Computed values

| Formula | Symmetry | System | Functional | Remark | Result |
|---|---|---|---|---|---|
| Ga7AlP6As2 | No. 35 | B-for-Ga substitution (site 5 of 5), 14.3% B | M08-HX | - | calculated width of the largest electronic gap close to EF 3.540 eV; calculated electronic gap between occupied and empty levels 3.540 eV |
| CoO8Cl2 | - | Br-for-Cl substitution in a sheet, 1 in 6 | HSE06 | - | calculated width of the largest electronic gap close to EF 4.639 eV; calculated electronic gap between occupied and empty levels 4.639 eV; total magnetization of the cell 9 Bohr magnetons; maximum atom-resolved spin moment 2.708 Bohr magnetons |
| Y2VO5 | No. 15 | S-for-O substitution (site 2 of 5), 1 in 20 | HISS | - | calculated width of the largest electronic gap close to EF 3.756 eV; calculated electronic gap between occupied and empty levels 3.756 eV; total magnetization of the cell 4 Bohr magnetons; maximum atom-resolved spin moment 0.781 Bohr magnetons |
| MgInSiN3 | No. 9 | Ge-for-Si substitution, 1 in 8 | RS-DDH | - | calculated width of the largest electronic gap close to EF 3.606 eV; calculated electronic gap between occupied and empty levels 3.606 eV |
| MnBi2S4 | No. 141 | Fe-for-Mn substitution, 1 in 4 | DD-RSH-CAM | doubtful | calculated width of the largest electronic gap close to EF 1.362 eV |
| GdZnAsO | No. 129 | neutral Zn monovacancy, 32-atom cell | HSE06 | - | calculated width of the largest electronic gap close to EF 1.513 eV; calculated electronic gap between occupied and empty levels 0.000 eV |
| SrBe2P2 | No. 139 | neutral P-on-Be antisite, 25-atom cell | r2SCAN | - | calculated width of the largest electronic gap close to EF 0.362 eV; calculated electronic gap between occupied and empty levels 0.000 eV |
| YTl2InBr6 | No. 146 | - | r2SCAN | - | calculated width of the largest electronic gap close to EF 3.357 eV; calculated electronic gap between occupied and empty levels 3.357 eV |
| K3ScV2O8 | No. 164 | Ba-for-K substitution (12-fold site), 11.1% Ba | PBEsol | - | calculated width of the largest electronic gap close to EF 3.169 eV; calculated electronic gap between occupied and empty levels 0.000 eV |
| Cd5HgTe6 | P1 | - | PBEsol | - | calculated width of the largest electronic gap close to EF 0.384 eV; calculated electronic gap between occupied and empty levels 0.384 eV |
| Pb4S3Se | No. 65 | neutral O interstitial defect, 32-atom cell | HSE06 | - | calculated width of the largest electronic gap close to EF 0.752 eV; calculated electronic gap between occupied and empty levels 0.752 eV |
| Rb2CuTaS4 | No. 70 | neutral S monovacancy, 32-atom cell | HSE06 | - | calculated width of the largest electronic gap close to EF 2.571 eV; calculated electronic gap between occupied and empty levels 2.571 eV |
| Ba2TiO4 (dibarium titanate) | No. 14 | Rb-for-Ba substitution (6-fold site), 1 in 8 | r2SCAN | - | calculated width of the largest electronic gap close to EF 3.866 eV; calculated electronic gap between occupied and empty levels 0.773 eV |
| Al2BP2As | No. 119 | - | HSEsol | - | calculated width of the largest electronic gap close to EF 1.307 eV; calculated electronic gap between occupied and empty levels 1.307 eV |
| Ba6HfO8 | Fm-3m | Sr substituting for Ba, 1 in 12 | DD-RSH-CAM | - | calculated width of the largest electronic gap close to EF 5.065 eV; calculated electronic gap between occupied and empty levels 5.065 eV |
| MgAl4O7 | C2/c | Ga substituting for Al (site 2 of 2), 1 in 16 | r2SCAN | - | calculated width of the largest electronic gap close to EF 4.948 eV; calculated electronic gap between occupied and empty levels 4.948 eV |